Relaxed structures from a DFT study of interstitial H in Ga3AlAs4 (P-43m)

They can include metastable forms and reference structures, such as a clean host or a free molecule. Learned potentials proposed many of the starting structures, and made any amorphous part.

A periodic cell (Al6As24Ga18H, charge -1), relaxed in DD-RSH-CAM:
49
Lattice="-5.6712 -5.6712 5.6712 -5.6712 5.6712 5.6712 -5.6712 0 -11.3425" pbc="T T T"
As -9.918 -1.443 -7.084
As -7.077 1.385 -7.129
Ga -8.452 -2.913 -5.677
Al -5.698 -0.024 -5.674
Ga -8.517 2.761 -5.702
As -9.946 -4.261 -4.26
As -7.119 -1.412 -4.252
As -9.934 1.368 -4.27
As -4.243 1.383 -4.293
Ga -2.844 -0.03 -2.856
Ga -11.333 2.838 -2.894
Ga -11.303 -2.801 -2.8
Ga -8.581 -0.068 -2.781
Ga -5.666 2.76 -2.85
As -12.785 1.42 -1.562
As -7.125 -4.261 -1.43
As -4.289 -1.431 -1.447
As -7.093 1.37 -1.424
As -9.947 4.245 -1.425
As -10.092 -1.297 -1.278
Ga -8.574 -2.802 -0.065
Al -5.674 -0.022 -0.007
Ga -8.486 2.834 -0.033
Al -11.672 0.302 0.295
H -12.652 1.296 1.257
As -12.794 -1.545 1.428
As -7.085 -1.453 1.386
As -9.825 1.424 1.426
As -4.261 1.399 1.398
As -7.069 4.253 1.391
Ga -5.659 -2.841 2.816
Ga -14.166 -0.03 2.787
Ga -8.472 -0.035 2.827
Ga -2.846 -0.031 2.817
Ga -11.367 2.773 2.768
Ga -5.667 2.828 2.822
As -7.089 -4.27 4.219
As -9.945 -1.431 4.23
As -7.077 1.4 4.248
As -4.253 4.247 4.25
Ga -8.515 -2.856 5.64
Al -11.363 0.008 5.633
Ga -8.52 2.838 5.629
Al -5.676 -5.66 5.651
Al -5.673 -0.027 5.651
As -9.938 1.403 7.039
As -7.091 4.255 7.038
As -7.082 -1.454 7.054
Ga -8.525 -0.035 8.436

A periodic cell (Al6As24Ga18H, atomic moments summing to 0.5 μB), relaxed in r2SCAN:
49
Lattice="-5.6712 -5.6712 5.6712 -5.6712 5.6712 5.6712 -5.6712 0 -11.3425" pbc="T T T"
As -7.114 1.416 -7.104
Ga -8.504 -2.832 -5.69
Al -5.695 -0.002 -5.693
Ga -8.531 2.839 -5.685
As -7.093 -1.418 -4.265
As -9.931 1.402 -4.266
As -4.277 1.407 -4.274
As -9.887 -4.247 -4.243
Ga -2.869 -0.019 -2.858
Ga -11.347 -2.848 -2.847
Ga -8.523 -0.018 -2.845
Ga -11.344 2.796 -2.829
Ga -5.678 2.825 -2.84
As -7.103 -4.257 -1.423
As -9.94 -1.419 -1.418
As -4.271 -1.432 -1.422
As -12.77 1.393 -1.415
As -7.109 1.411 -1.436
As -9.942 4.242 -1.425
Ga -8.524 -2.841 -0.01
Al -11.35 -0.011 0.009
Al -5.679 0.011 -0.017
Ga -8.514 2.831 -0.01
Al -0.073 0.053 0.059
H -1.143 1.072 1.117
As -12.767 -1.436 1.412
As -7.099 -1.407 1.388
As -9.932 1.415 1.41
As -4.261 1.417 1.413
As -7.105 4.247 1.41
Ga -5.684 -2.822 2.807
Ga -14.174 -0.027 2.839
Ga -8.517 -0.005 2.826
Ga -2.85 -0.022 2.821
Ga -11.358 2.825 2.824
Ga -5.675 2.843 2.836
As -7.111 -4.252 4.197
As -9.948 -1.412 4.241
As -7.092 1.404 4.236
As -4.279 -1.425 4.256
As -4.299 4.278 4.28
Ga -8.523 -2.849 5.641
Al -11.364 -0.006 5.662
Al -5.695 -0.012 5.677
Ga -8.534 2.795 5.65
As -7.112 -1.437 7.084
As -9.948 1.398 7.086
As -7.115 4.187 7.094
Ga -8.531 -0.02 8.511
